Relaxed structures from a DFT study of the reaction O-H* + ZnEt2 → O-ZnEt* + C2H6 (first ligand exchange) on GaN(0001), with OH on three in four of the top Ga atoms and H2O on the rest

They can include metastable forms and reference structures, such as a clean host or a free molecule. Learned potentials proposed many of the starting structures, and made any amorphous part.

A slab (C4Ga48H34N48O12Zn), relaxed in r2SCAN+rVV10 with the first 57 atoms held:
147
Lattice="11.0056 0 0 -5.5028 9.5311 0 0 0 30" pbc="T T F"
H 1.828 0.011 6
H -0.904 1.588 6.001
H 1.827 3.166 6.001
H 7.331 3.188 6
H 4.599 4.765 6.001
H 7.33 6.343 6
H 1.828 6.365 6.001
H -0.904 7.942 6.001
H 1.828 9.52 6.001
N 7.339 0.003 7.021
N 4.586 1.588 6.954
N 10.085 1.588 7.021
N 1.836 3.18 7.021
N 7.339 3.174 7.02
N -0.917 4.766 6.954
N 4.582 4.765 7.021
N -3.667 6.357 7.02
N 1.836 6.351 7.021
N -0.921 7.942 7.021
N 4.586 7.943 6.954
N -3.667 9.528 7.02
Ga 3.708 0.068 7.604
Ga 0.917 1.588 7.64
Ga 6.341 1.589 7.604
Ga 3.708 3.109 7.604
Ga -1.795 3.245 7.604
Ga 0.839 4.766 7.604
Ga 6.42 4.765 7.64
Ga -1.795 6.286 7.604
Ga 3.708 6.422 7.604
Ga 0.917 7.943 7.64
Ga 6.342 7.943 7.604
Ga 3.708 9.463 7.604
N 3.668 0 9.56
N 9.171 0 9.56
N 0.917 1.589 9.56
N 6.42 1.589 9.56
N -1.834 3.177 9.56
N 3.668 3.177 9.56
N 0.917 4.766 9.56
N 6.42 4.766 9.56
N -1.834 6.354 9.56
N 3.668 6.354 9.56
N -4.586 7.943 9.56
N 0.917 7.943 9.56
Ga 1.834 0 10.198
Ga 7.337 0 10.198
Ga -0.917 1.589 10.198
Ga 4.586 1.589 10.198
Ga 1.834 3.177 10.198
Ga 7.337 3.177 10.198
Ga -0.917 4.766 10.198
Ga 4.586 4.766 10.198
Ga -3.669 6.354 10.198
Ga 1.834 6.354 10.198
Ga -0.917 7.943 10.198
Ga 4.586 7.943 10.198
N 7.327 0.001 12.146
N -0.91 1.6 12.129
N 1.836 3.176 12.144
N 7.335 3.165 12.149
N -0.921 4.779 12.142
N 4.593 4.767 12.149
N 7.336 6.342 12.139
N 1.833 6.35 12.136
N -0.912 7.939 12.142
N 4.58 7.955 12.134
N -3.665 9.524 12.129
N 4.586 1.591 12.154
Ga 9.167 0.023 12.771
Ga 0.922 1.576 12.773
Ga 6.413 1.583 12.825
Ga -1.827 3.189 12.787
Ga 3.671 3.178 12.789
Ga 0.908 4.767 12.788
Ga 6.432 4.754 12.8
Ga -1.84 6.361 12.811
Ga 3.666 6.365 12.766
Ga 0.92 7.935 12.799
Ga 6.419 7.934 12.766
Ga -1.832 9.524 12.789
N 9.175 0.045 14.708
N 0.941 1.566 14.702
N -1.816 3.196 14.713
N 6.43 4.734 14.749
N 0.91 4.759 14.735
N 3.678 6.381 14.711
N 0.933 7.916 14.732
N 6.408 7.926 14.695
N -1.837 9.518 14.722
N 6.399 1.569 14.799
N 3.668 3.197 14.762
N -1.859 6.369 14.764
Ga 1.817 3.17 15.296
Ga 4.598 4.79 15.295
Ga 4.587 7.98 15.272
Ga -0.891 1.621 15.359
Ga 4.549 1.574 15.405
Ga 7.374 3.151 15.401
Ga -0.926 4.78 15.413
Ga 1.847 6.335 15.386
Ga 7.313 6.343 15.401
Ga -0.906 7.943 15.393
Ga -3.664 9.496 15.352
Ga 1.847 9.505 15.385
O -3.969 9.173 17.145
O 4.132 1.605 17.209
O -0.592 1.763 17.177
O 1.779 2.891 17.221
O 7.802 3.142 17.173
O -0.752 5.017 17.221
O 4.628 5.061 17.211
O 2.191 6.064 17.179
O 6.916 6.321 17.218
O -0.702 8.205 17.196
O 4.455 8.216 17.2
O 2.163 9.274 17.194
H 0.897 2.417 17.411
H 3.755 5.514 17.436
H 5.441 5.643 17.404
H 3.521 8.663 17.359
H 2.581 2.339 17.451
H -4.029 7.25 17.508
H 5.179 8.825 17.476
H 4.383 0.756 17.609
H 9.627 2.173 17.572
H 1.45 5.613 17.609
H 1.425 8.787 17.592
H -1.506 4.599 17.66
H -0.797 7.365 17.666
H 2.155 0.052 17.754
H 7.084 3 17.797
H -2.446 8.209 18.917
H 5.972 3.879 19.187
H 8.525 3.496 19.571
Zn -2.83 5.956 19.95
C -2.45 7.856 19.95
C 6.432 3.601 20.139
H -0.27 7.742 20.111
H 6.336 2.515 20.244
C 7.889 4.068 20.254
H -3.275 8.375 20.453
C -1.115 8.22 20.614
H -0.925 9.298 20.595
H 5.806 4.05 20.914
H 8.266 3.843 21.259
H -1.079 7.907 21.66

A slab (C4Ga48H34N48O12Zn), relaxed in r2SCAN+rVV10 with the first 57 atoms held:
147
Lattice="11.0056 0 0 -5.5028 9.5311 0 0 0 30" pbc="T T F"
H 1.828 0.011 6
H -0.904 1.588 6.001
H 1.827 3.166 6.001
H 7.331 3.188 6
H 4.599 4.765 6.001
H 7.33 6.343 6
H 1.828 6.365 6.001
H -0.904 7.942 6.001
H 1.828 9.52 6.001
N 7.339 0.003 7.021
N 4.586 1.588 6.954
N 10.085 1.588 7.021
N 1.836 3.18 7.021
N 7.339 3.174 7.02
N -0.917 4.766 6.954
N 4.582 4.765 7.021
N -3.667 6.357 7.02
N 1.836 6.351 7.021
N -0.921 7.942 7.021
N 4.586 7.943 6.954
N -3.667 9.528 7.02
Ga 3.708 0.068 7.604
Ga 0.917 1.588 7.64
Ga 6.341 1.589 7.604
Ga 3.708 3.109 7.604
Ga -1.795 3.245 7.604
Ga 0.839 4.766 7.604
Ga 6.42 4.765 7.64
Ga -1.795 6.286 7.604
Ga 3.708 6.422 7.604
Ga 0.917 7.943 7.64
Ga 6.342 7.943 7.604
Ga 3.708 9.463 7.604
N 3.668 0 9.56
N 9.171 0 9.56
N 0.917 1.589 9.56
N 6.42 1.589 9.56
N -1.834 3.177 9.56
N 3.668 3.177 9.56
N 0.917 4.766 9.56
N 6.42 4.766 9.56
N -1.834 6.354 9.56
N 3.668 6.354 9.56
N -4.586 7.943 9.56
N 0.917 7.943 9.56
Ga 1.834 0 10.198
Ga 7.337 0 10.198
Ga -0.917 1.589 10.198
Ga 4.586 1.589 10.198
Ga 1.834 3.177 10.198
Ga 7.337 3.177 10.198
Ga -0.917 4.766 10.198
Ga 4.586 4.766 10.198
Ga -3.669 6.354 10.198
Ga 1.834 6.354 10.198
Ga -0.917 7.943 10.198
Ga 4.586 7.943 10.198
N -0.91 1.599 12.127
N 1.835 3.177 12.147
N 7.335 3.165 12.135
N -0.922 4.777 12.136
N 4.582 4.762 12.148
N 7.336 6.341 12.132
N 1.83 6.359 12.139
N -0.913 7.947 12.149
N 4.587 7.948 12.134
N -3.66 9.527 12.139
N 1.828 9.525 12.143
N 4.585 1.59 12.159
Ga 9.172 0.016 12.765
Ga 0.918 1.579 12.778
Ga 6.423 1.582 12.811
Ga -1.833 3.187 12.781
Ga 3.667 3.173 12.801
Ga 0.906 4.773 12.78
Ga 6.426 4.751 12.781
Ga -1.841 6.362 12.798
Ga 3.664 6.364 12.771
Ga -4.58 7.932 12.769
Ga 0.917 7.94 12.816
Ga -1.83 9.53 12.813
N 9.19 0.029 14.693
N 0.927 1.571 14.711
N -1.832 3.193 14.707
N 6.42 4.731 14.713
N 0.902 4.775 14.719
N -1.858 6.369 14.737
N 3.672 6.377 14.72
N 6.425 7.92 14.701
N 3.677 0.003 14.77
N 6.426 1.571 14.765
N 3.655 3.184 14.792
N 0.923 7.93 14.768
Ga 1.793 3.173 15.295
Ga 4.6 4.784 15.294
Ga 4.6 7.975 15.278
Ga -0.909 1.612 15.355
Ga 4.602 1.583 15.421
Ga 7.359 3.158 15.391
Ga -0.938 4.778 15.384
Ga 1.838 6.344 15.393
Ga 7.32 6.338 15.378
Ga -0.922 7.935 15.415
Ga -3.665 9.507 15.371
Ga 1.866 9.52 15.391
O -4.039 9.412 17.149
O 2.337 9.38 17.147
O -0.69 1.858 17.172
O 1.51 3.15 17.22
O 7.622 3.239 17.212
O -0.929 5.001 17.207
O 4.683 5.056 17.204
O 2.129 5.914 17.177
O 6.945 6.202 17.194
O 4.687 8.227 17.19
O 4.766 1.579 17.26
O -0.876 7.904 17.255
H 0.603 2.659 17.375
H 5.556 5.611 17.356
H 5.565 8.722 17.389
H 3.876 8.774 17.423
H 1.419 4.088 17.5
H 3.861 5.543 17.47
H 9.472 2.149 17.554
H -1.549 4.387 17.622
H 7.467 5.476 17.568
H -1.007 6.985 17.553
H 4.021 2.011 17.698
H 6.905 2.802 17.691
H 1.693 6.499 17.81
H -3.31 9.298 17.778
H 1.646 9.405 17.836
Zn -0.715 9.395 18.877
H 2.405 7.713 19.097
H 2.307 0.846 19.305
H -3.536 7.8 19.278
H 7.303 0.516 19.636
C 3.018 0.145 19.759
C 1.051 9.268 19.826
H 1.032 7.079 20.015
C 1.748 7.907 19.951
C -3.204 8.374 20.148
H 3.329 0.654 20.681
H -2.539 7.714 20.714
H 6.157 0.004 20.815
H 2.388 7.835 20.837
H -4.087 8.547 20.775

A slab (C4Ga48H34N48O12Zn), relaxed in r2SCAN+rVV10 with the first 57 atoms held:
147
Lattice="11.0056 0 0 -5.5028 9.5311 0 0 0 30" pbc="T T F"
H 1.828 0.011 6
H -0.904 1.588 6.001
H 1.827 3.166 6.001
H 7.331 3.188 6
H 4.599 4.765 6.001
H 7.33 6.343 6
H 1.828 6.365 6.001
H -0.904 7.942 6.001
H 1.828 9.52 6.001
N 7.339 0.003 7.021
N 4.586 1.588 6.954
N 10.085 1.588 7.021
N 1.836 3.18 7.021
N 7.339 3.174 7.02
N -0.917 4.766 6.954
N 4.582 4.765 7.021
N -3.667 6.357 7.02
N 1.836 6.351 7.021
N -0.921 7.942 7.021
N 4.586 7.943 6.954
N -3.667 9.528 7.02
Ga 3.708 0.068 7.604
Ga 0.917 1.588 7.64
Ga 6.341 1.589 7.604
Ga 3.708 3.109 7.604
Ga -1.795 3.245 7.604
Ga 0.839 4.766 7.604
Ga 6.42 4.765 7.64
Ga -1.795 6.286 7.604
Ga 3.708 6.422 7.604
Ga 0.917 7.943 7.64
Ga 6.342 7.943 7.604
Ga 3.708 9.463 7.604
N 3.668 0 9.56
N 9.171 0 9.56
N 0.917 1.589 9.56
N 6.42 1.589 9.56
N -1.834 3.177 9.56
N 3.668 3.177 9.56
N 0.917 4.766 9.56
N 6.42 4.766 9.56
N -1.834 6.354 9.56
N 3.668 6.354 9.56
N -4.586 7.943 9.56
N 0.917 7.943 9.56
Ga 1.834 0 10.198
Ga 7.337 0 10.198
Ga -0.917 1.589 10.198
Ga 4.586 1.589 10.198
Ga 1.834 3.177 10.198
Ga 7.337 3.177 10.198
Ga -0.917 4.766 10.198
Ga 4.586 4.766 10.198
Ga -3.669 6.354 10.198
Ga 1.834 6.354 10.198
Ga -0.917 7.943 10.198
Ga 4.586 7.943 10.198
N -0.917 1.605 12.133
N 4.585 1.593 12.141
N 1.834 3.178 12.145
N 7.337 3.165 12.148
N -0.913 4.773 12.149
N 4.591 4.77 12.144
N 7.341 6.337 12.137
N 1.828 6.357 12.148
N -0.913 7.939 12.145
N 4.585 7.953 12.136
N -3.671 9.525 12.125
N 1.828 9.524 12.143
Ga 3.665 0.001 12.777
Ga 9.169 0.021 12.772
Ga 0.916 1.577 12.772
Ga 6.413 1.575 12.809
Ga -1.832 3.191 12.804
Ga 3.672 3.178 12.782
Ga 0.915 4.767 12.802
Ga 6.429 4.751 12.793
Ga -1.835 6.354 12.805
Ga 3.666 6.367 12.765
Ga -4.578 7.93 12.765
Ga 0.913 7.943 12.818
N 3.654 0.008 14.697
N 9.182 0.039 14.706
N 0.925 1.567 14.697
N -1.831 3.211 14.749
N 3.672 3.199 14.742
N 6.42 4.736 14.741
N 3.678 6.385 14.713
N 6.429 7.915 14.698
N 6.399 1.555 14.756
N 0.931 4.763 14.766
N -1.847 6.354 14.753
N 0.912 7.938 14.774
Ga 1.831 3.15 15.303
Ga 4.591 4.786 15.287
Ga 4.605 7.982 15.262
Ga -0.902 1.627 15.373
Ga 4.565 1.58 15.394
Ga 7.333 3.142 15.402
Ga -0.913 4.787 15.423
Ga 7.328 6.333 15.386
Ga 1.845 6.363 15.389
Ga -0.946 7.962 15.38
Ga -3.664 9.513 15.354
Ga 1.852 9.528 15.41
O 4.134 1.666 17.182
O -0.542 1.786 17.171
O 7.329 2.721 17.162
O 1.866 2.883 17.212
O 4.556 5.059 17.214
O 7.015 6.043 17.196
O 2.088 6.247 17.223
O -1.234 8.254 17.163
O 4.691 8.255 17.192
O -3.927 9.328 17.173
O 2.209 9.317 17.214
O -0.79 5.002 17.267
H 2.706 2.324 17.396
H 1.025 2.365 17.418
H 5.57 8.728 17.393
H 3.9 8.82 17.426
H 0.141 5.128 17.514
H 5.411 5.527 17.456
H 3.747 5.593 17.452
H -3.103 8.969 17.543
H 4.296 0.81 17.605
H -1.221 2.3 17.628
H 1.988 7.126 17.622
H 7.525 0.63 17.657
H -1.032 7.499 17.728
H 7.611 3.394 17.794
H -3.619 6.716 17.779
H 8.829 2.389 19.212
Zn -1.988 5.067 19.212
H 0.193 7.418 19.347
H -2.392 7.688 19.298
H 6.449 3.11 19.698
C 8.632 3.247 19.861
C -1.889 6.915 19.891
C -0.459 7.37 20.226
C 7.227 3.111 20.466
H -1.63 3.153 20.667
H -0.431 8.363 20.686
H -2.466 6.875 20.823
H 0.019 6.677 20.923
H 7.111 2.184 21.038
H 7.002 3.936 21.148

A slab (C4Ga48H34N48O12Zn), relaxed in r2SCAN+rVV10 with the first 57 atoms held:
147
Lattice="11.0056 0 0 -5.5028 9.5311 0 0 0 30" pbc="T T F"
H 1.828 0.011 6
H -0.904 1.588 6.001
H 1.827 3.166 6.001
H 7.331 3.188 6
H 4.599 4.765 6.001
H 7.33 6.343 6
H 1.828 6.365 6.001
H -0.904 7.942 6.001
H 1.828 9.52 6.001
N 7.339 0.003 7.021
N 4.586 1.588 6.954
N 10.085 1.588 7.021
N 1.836 3.18 7.021
N 7.339 3.174 7.02
N -0.917 4.766 6.954
N 4.582 4.765 7.021
N -3.667 6.357 7.02
N 1.836 6.351 7.021
N -0.921 7.942 7.021
N 4.586 7.942 6.954
N -3.667 9.528 7.02
Ga 3.708 0.068 7.604
Ga 0.917 1.588 7.64
Ga 6.341 1.589 7.604
Ga 3.708 3.109 7.604
Ga -1.795 3.245 7.604
Ga 0.839 4.766 7.604
Ga 6.42 4.765 7.64
Ga -1.795 6.286 7.604
Ga 3.708 6.422 7.604
Ga 0.917 7.942 7.64
Ga 6.342 7.943 7.604
Ga 3.708 9.463 7.604
N 3.668 0 9.56
N 9.171 0 9.56
N 0.917 1.588 9.56
N 6.42 1.588 9.56
N -1.834 3.177 9.56
N 3.668 3.177 9.56
N 0.917 4.766 9.56
N 6.42 4.766 9.56
N -1.834 6.354 9.56
N 3.668 6.354 9.56
N -4.586 7.943 9.56
N 0.917 7.943 9.56
Ga 1.834 0 10.198
Ga 7.337 0 10.198
Ga -0.917 1.588 10.198
Ga 4.586 1.588 10.198
Ga 1.834 3.177 10.198
Ga 7.337 3.177 10.198
Ga -0.917 4.766 10.198
Ga 4.586 4.766 10.198
Ga -3.668 6.354 10.198
Ga 1.834 6.354 10.198
Ga -0.917 7.943 10.198
Ga 4.586 7.943 10.198
N 1.831 0 12.142
N -0.913 1.6 12.137
N 4.588 1.586 12.146
N 1.836 3.171 12.143
N 7.337 3.171 12.142
N -0.918 4.775 12.144
N 4.593 4.769 12.14
N 1.83 6.349 12.135
N 7.337 6.35 12.145
N -0.918 7.94 12.142
N 4.589 7.951 12.136
N 1.826 9.524 12.138
Ga 9.167 0.013 12.766
Ga 0.915 1.584 12.795
Ga 6.422 1.582 12.8
Ga -1.832 3.19 12.794
Ga 3.675 3.177 12.775
Ga 0.914 4.76 12.79
Ga 6.429 4.758 12.793
Ga -1.836 6.358 12.811
Ga 3.665 6.364 12.763
Ga -4.584 7.94 12.789
Ga 0.914 7.932 12.795
Ga -1.836 9.527 12.794
N 9.167 0.024 14.696
N 0.917 1.587 14.743
N -1.833 3.199 14.73
N 3.686 3.19 14.729
N 0.92 4.746 14.735
N 6.425 4.746 14.737
N 3.675 6.379 14.7
N 0.917 7.912 14.728
N 6.415 7.94 14.741
N -1.842 9.527 14.733
N 6.423 1.568 14.754
N -1.848 6.361 14.762
Ga 1.844 3.17 15.325
Ga 4.593 4.789 15.284
Ga 4.582 7.976 15.294
Ga 1.832 0.002 15.389
Ga -0.924 1.607 15.359
Ga 4.587 1.576 15.359
Ga 7.351 3.157 15.4
Ga -0.919 4.772 15.407
Ga 1.844 6.335 15.376
Ga 7.325 6.348 15.395
Ga -0.917 7.945 15.399
Ga 1.839 9.502 15.363
O 1.643 0.052 17.222
O -0.948 1.667 17.195
O 4.426 1.701 17.2
O 2.245 3.002 17.188
O 7.564 3.136 17.219
O -0.758 5.054 17.212
O 4.557 5.055 17.208
O 2.147 6.098 17.178
O 6.964 6.396 17.21
O 4.26 8.063 17.186
O -0.808 8.173 17.214
O 2.06 9.266 17.187
H 3.108 2.442 17.332
H 3.325 8.535 17.33
H 3.668 5.502 17.417
H 5.327 5.64 17.442
H 9.184 1.995 17.483
H 1.289 8.797 17.545
H 4.376 0.813 17.587
H 1.382 5.664 17.584
H -3.627 8.727 17.611
H 6.804 2.748 17.67
H -1 4.288 17.747
H 7.525 5.767 17.684
H -0.861 7.319 17.665
H 4.904 8.505 17.787
H 1.579 2.767 17.904
Zn 0.35 0.998 18.773
H 0.985 3.735 19.163
H 5.755 7.907 19.332
C 0.689 2.794 19.643
H -1.473 3.217 19.563
C 5.419 8.852 19.783
H 4.342 8.728 19.951
C -0.681 3.045 20.302
H 1.441 2.638 20.424
H -1.009 2.191 20.901
H -0.673 3.916 20.966
H -3.793 9.059 21.025
C -4.878 8.984 21.143
H 0.308 0.351 21.679
H 5.933 8.131 21.801

A slab (C2Ga48H28N48O12Zn), relaxed in r2SCAN+rVV10 with the first 57 atoms held:
139
Lattice="11.0056 0 0 -5.5028 9.5311 0 0 0 30" pbc="T T F"
H 1.828 0.011 6
H -0.904 1.588 6.001
H 1.827 3.166 6.001
H 7.331 3.188 6
H 4.599 4.765 6.001
H 7.33 6.343 6
H 1.828 6.365 6.001
H -0.904 7.942 6.001
H 1.828 9.52 6.001
N 7.339 0.003 7.021
N 4.586 1.588 6.954
N 10.085 1.588 7.021
N 1.836 3.18 7.021
N 7.339 3.174 7.02
N -0.917 4.766 6.954
N 4.582 4.765 7.021
N -3.667 6.357 7.02
N 1.836 6.351 7.021
N -0.921 7.942 7.021
N 4.586 7.943 6.954
N -3.667 9.528 7.02
Ga 3.708 0.068 7.604
Ga 0.917 1.588 7.64
Ga 6.341 1.589 7.604
Ga 3.708 3.109 7.604
Ga -1.795 3.245 7.604
Ga 0.839 4.766 7.604
Ga 6.42 4.765 7.64
Ga -1.795 6.286 7.604
Ga 3.708 6.422 7.604
Ga 0.917 7.943 7.64
Ga 6.342 7.943 7.604
Ga 3.708 9.463 7.604
N 3.668 0 9.56
N 9.171 0 9.56
N 0.917 1.589 9.56
N 6.42 1.589 9.56
N -1.834 3.177 9.56
N 3.668 3.177 9.56
N 0.917 4.766 9.56
N 6.42 4.766 9.56
N -1.834 6.354 9.56
N 3.668 6.354 9.56
N -4.586 7.943 9.56
N 0.917 7.943 9.56
Ga 1.834 0 10.198
Ga 7.337 0 10.198
Ga -0.917 1.589 10.198
Ga 4.586 1.589 10.198
Ga 1.834 3.177 10.198
Ga 7.337 3.177 10.198
Ga -0.917 4.766 10.198
Ga 4.586 4.766 10.198
Ga -3.669 6.354 10.198
Ga 1.834 6.354 10.198
Ga -0.917 7.943 10.198
Ga 4.586 7.943 10.198
N 4.586 1.595 12.138
N 10.085 1.592 12.143
N 1.833 3.176 12.143
N 7.336 3.171 12.141
N -0.916 4.762 12.145
N 4.584 4.775 12.137
N 7.342 6.343 12.13
N -0.905 7.944 12.14
N 4.583 7.952 12.14
N -3.669 9.527 12.134
N 1.827 6.358 12.15
N 1.834 9.524 12.153
Ga 3.675 0.001 12.769
Ga 9.172 0.006 12.808
Ga 0.912 1.582 12.771
Ga 6.416 1.583 12.796
Ga 3.674 3.184 12.78
Ga 9.168 3.18 12.803
Ga 0.914 4.767 12.794
Ga 6.419 4.76 12.78
Ga -1.828 6.356 12.782
Ga 3.665 6.369 12.787
Ga 0.919 7.943 12.828
Ga 6.419 7.926 12.765
N 3.669 0.007 14.704
N 0.921 1.572 14.713
N 6.4 1.581 14.736
N 3.674 3.2 14.729
N 6.413 4.757 14.71
N -1.825 6.359 14.714
N 3.667 6.386 14.726
N 6.431 7.914 14.699
N 9.18 0.012 14.761
N 9.161 3.181 14.756
N 0.916 4.75 14.751
N 0.914 7.938 14.794
Ga 1.843 3.165 15.296
Ga 4.59 4.797 15.339
Ga -3.663 9.508 15.264
Ga 7.335 0.013 15.416
Ga -0.914 1.599 15.397
Ga 4.574 1.598 15.376
Ga 7.312 3.173 15.367
Ga -0.929 4.776 15.385
Ga 1.848 6.34 15.407
Ga 7.348 6.329 15.35
Ga -0.937 7.952 15.379
Ga 4.603 7.952 15.377
O 7.335 0.351 17.213
O 4.176 1.68 17.178
O -0.552 1.863 17.191
O 1.914 2.863 17.211
O 7.132 3.204 17.207
O 4.649 4.986 17.182
O -0.934 5.055 17.212
O 7.402 6.112 17.193
O 2.087 6.215 17.222
O -1.279 8.173 17.19
O 4.902 8.17 17.197
O -3.709 9.237 17.193
H 1.093 2.346 17.448
H 2.772 2.317 17.383
H -2.685 5.857 17.412
H -4.564 8.721 17.378
H -2.894 8.691 17.408
H 3.772 5.257 17.519
H 4.399 0.852 17.625
H 7.103 2.292 17.55
H 1.309 5.819 17.636
H -0.966 4.208 17.677
H 4.781 7.339 17.672
H -1.017 7.404 17.711
H 2.074 9.119 17.749
H 9.955 1.271 17.765
Zn 6.296 4.7 18.313
H -2.269 5.092 20.141
H -3.116 6.629 20.102
C 6.558 4.9 20.236
C -3.134 5.628 20.544
H 6.558 3.914 20.712
H 5.719 5.444 20.679
H -2.961 5.749 21.618

A slab (C2Ga48H28N48O12Zn), relaxed in r2SCAN+rVV10 with the first 57 atoms held:
139
Lattice="11.0056 0 0 -5.5028 9.5311 0 0 0 30" pbc="T T F"
H 1.828 0.011 6
H -0.904 1.588 6.001
H 1.827 3.166 6.001
H 7.331 3.188 6
H 4.599 4.765 6.001
H 7.33 6.343 6
H 1.828 6.365 6.001
H -0.904 7.942 6.001
H 1.828 9.52 6.001
N 7.339 0.003 7.021
N 4.586 1.588 6.954
N 10.085 1.588 7.021
N 1.836 3.18 7.021
N 7.339 3.174 7.02
N -0.917 4.766 6.954
N 4.582 4.765 7.021
N -3.667 6.357 7.02
N 1.836 6.351 7.021
N -0.921 7.942 7.021
N 4.586 7.943 6.954
N -3.667 9.528 7.02
Ga 3.708 0.068 7.604
Ga 0.917 1.588 7.64
Ga 6.341 1.589 7.604
Ga 3.708 3.109 7.604
Ga -1.795 3.245 7.604
Ga 0.839 4.766 7.604
Ga 6.42 4.765 7.64
Ga -1.795 6.286 7.604
Ga 3.708 6.422 7.604
Ga 0.917 7.943 7.64
Ga 6.342 7.943 7.604
Ga 3.708 9.463 7.604
N 3.668 0 9.56
N 9.171 0 9.56
N 0.917 1.589 9.56
N 6.42 1.589 9.56
N -1.834 3.177 9.56
N 3.668 3.177 9.56
N 0.917 4.766 9.56
N 6.42 4.766 9.56
N -1.834 6.354 9.56
N 3.668 6.354 9.56
N -4.586 7.943 9.56
N 0.917 7.943 9.56
Ga 1.834 0 10.198
Ga 7.337 0 10.198
Ga -0.917 1.589 10.198
Ga 4.586 1.589 10.198
Ga 1.834 3.177 10.198
Ga 7.337 3.177 10.198
Ga -0.917 4.766 10.198
Ga 4.586 4.766 10.198
Ga -3.669 6.354 10.198
Ga 1.834 6.354 10.198
Ga -0.917 7.943 10.198
Ga 4.586 7.943 10.198
N -0.915 1.602 12.138
N 4.586 1.589 12.146
N 1.836 3.172 12.145
N 7.33 3.168 12.143
N -0.915 4.767 12.144
N 4.585 4.772 12.139
N -3.662 6.344 12.134
N 1.827 6.353 12.146
N -0.907 7.948 12.14
N 4.585 7.95 12.141
N -3.672 9.526 12.135
N 1.831 9.526 12.146
Ga 9.172 0.018 12.776
Ga 0.917 1.579 12.784
Ga 6.414 1.579 12.807
Ga -1.841 3.188 12.795
Ga 3.674 3.181 12.785
Ga 0.916 4.761 12.796
Ga 6.421 4.761 12.783
Ga -1.825 6.36 12.786
Ga 3.662 6.363 12.78
Ga 0.919 7.94 12.815
Ga 6.425 7.929 12.772
Ga -1.838 9.53 12.786
N 3.652 0 14.72
N 9.187 0.034 14.715
N 0.922 1.57 14.722
N 3.679 3.195 14.736
N 9.15 3.198 14.741
N 6.416 4.757 14.715
N -1.819 6.368 14.72
N 3.665 6.382 14.724
N 6.426 7.91 14.713
N 6.407 1.564 14.767
N 0.92 4.743 14.753
N 0.925 7.933 14.766
Ga 1.845 3.155 15.309
Ga 4.593 4.794 15.346
Ga 4.596 7.963 15.281
Ga -0.91 1.623 15.369
Ga 4.564 1.584 15.38
Ga 7.313 3.173 15.372
Ga -0.926 4.78 15.385
Ga -3.652 6.332 15.354
Ga 1.841 6.338 15.408
Ga -0.924 7.958 15.385
Ga -3.673 9.507 15.369
Ga 1.859 9.515 15.393
O 7.742 0.018 17.207
O 4.248 1.629 17.206
O -0.639 1.889 17.173
O 1.984 2.836 17.225
O 7.167 3.231 17.223
O 4.653 4.938 17.184
O -0.922 5.084 17.208
O 2.085 6.212 17.216
O 7.433 6.164 17.199
O -1.009 8.236 17.201
O 4.717 8.253 17.194
O -3.956 9.367 17.2
H 2.864 2.309 17.378
H -2.655 5.901 17.42
H 5.601 8.756 17.368
H 1.217 2.288 17.509
H 3.843 5.372 17.516
H 3.922 8.78 17.462
H 4.272 0.721 17.551
H 6.914 2.37 17.581
H 1.323 5.784 17.627
H -3.311 8.747 17.573
H 9.562 1.792 17.695
H -0.902 4.243 17.682
H -0.832 7.431 17.704
H 1.6 9.032 17.713
Zn 6.292 4.815 18.313
H -2.207 5.057 20.09
C 6.622 4.872 20.233
H -3.042 6.598 20.187
H 6.625 3.854 20.636
C -3.056 5.568 20.555
H 5.801 5.388 20.74
H -2.852 5.608 21.63
